DFT results

1. clean (0001) surface of cobalt, In atom (in C2H6In; bonded to 2 C, and to 2 Co of the surface) of the adsorbed product of the step InMe3 → InMe2* + Me*, adsorbed at a surface density of 1.19 × 10¹⁴ per cm²: r2SCAN ΔSCF on r2SCAN+rVV10 geometries (remark: not checked against measurements; the product may have lower forms) core-level In 3d5/2 binding-energy shift (relative to In bonded to 3 C in gaseous InMe3, after adding the adsorbate-free surface's work function) -1.88 eV, initial-state part of the In 3d5/2 shift (relative to In bonded to 3 C in gaseous InMe3, after adding the adsorbate-free surface's work function) 1.00 eV, final-state (screening) part of the In 3d5/2 shift (relative to In bonded to 3 C in gaseous InMe3, after adding the adsorbate-free surface's work function) -2.88 eV
2. OH/H-terminated Si$_{0.5}$Ge$_{0.5}$(100) (OH on Si and H on Ge of each dimer, alternating sides along the row), In atom (in C2H6In; bonded to 2 C, and to O of the surface) of the adsorbed product of the step O-H* + InMe3 → O-InMe2* + CH4, adsorbed at a surface density of 0.82 × 10¹⁴ per cm²: HSE06 ΔSCF on r2SCAN+rVV10 geometries (remark: not checked against measurements; one random arrangement of the alloy; the product may have lower forms) core-level In 3d5/2 binding-energy shift (relative to In bonded to 3 C in gaseous InMe3) -0.91 eV
3. clean β-Si$_{3}$N$_{4}$(10$\bar{1}$0) surface, In atom (in CH3In; bonded to C, and to 2 N of the surface) of reacted InMe3 (split into CH3In (on N) and 2 × CH3 (on Si)), adsorbed at a surface density of 0.76 × 10¹⁴ per cm²: r2SCAN ΔSCF on r2SCAN+rVV10 geometries (remark: not checked against measurements; other products may be lower) core-level In 3d5/2 binding-energy shift (relative to In bonded to 3 C in gaseous InMe3) 0.96 eV, initial-state part of the In 3d5/2 shift (relative to In bonded to 3 C in gaseous InMe3) 2.34 eV, final-state (screening) part of the In 3d5/2 shift (relative to In bonded to 3 C in gaseous InMe3) -1.38 eV
4. hydroxylated (111) surface of bixbyite-type In$_{2}$O$_{3}$ with a bridging OH coverage of 3.4 nm⁻², surface In atom (bonded to 5 O, and to N of the adsorbate; 1.6 Å below the adsorbate-free surface's top heavy atom) beside the adsorbed product of the step O-H* + SiH(NMe2)3 → O-SiH(NMe2)2* + HNMe2, adsorbed at a surface density of 0.56 × 10¹⁴ per cm²: PBEsol ΔSCF on r2SCAN+rVV10 geometries (remark: its lab check passed, but had no case like this; the product may have lower forms) core-level In 3d5/2 binding-energy shift (relative to the substrate's own line) 0.22 eV
5. clean In$_{0.5}$Ga$_{0.5}$As(110), surface In atom (bonded to 3 As, and to O of the adsorbate; 0.5 Å below the adsorbate-free surface's top heavy atom) beside intact adsorbed O2, adsorbed at a surface density of 0.69 × 10¹⁴ per cm²: HSE06 ΔSCF on r2SCAN+rVV10 geometries (remark: its lab check passed, but had no case like this; the alloy is an ordered stand-in; a bond of the surface opens) core-level In 3d5/2 binding-energy shift (relative to the substrate's own line) 0.28 eV
6. hydroxylated monoclinic HfO$_{2}$($\bar{1}$11) surface (2.3 terminal OH/nm², 2.3 bridging OH/nm²), In atom (in C2H6In; bonded to 2 C, and to 2 O of the surface) of the adsorbed product of the step O-H* + InMe3 → O-InMe2* + CH4, adsorbed at a surface density of 0.76 × 10¹⁴ per cm²: r2SCAN ΔSCF on r2SCAN+rVV10 geometries (remark: not checked against measurements; the product may have lower forms) core-level In 3d5/2 binding-energy shift (relative to In bonded to 3 C in gaseous InMe3) -0.91 eV, initial-state part of the In 3d5/2 shift (relative to In bonded to 3 C in gaseous InMe3) 0.18 eV, final-state (screening) part of the In 3d5/2 shift (relative to In bonded to 3 C in gaseous InMe3) -1.09 eV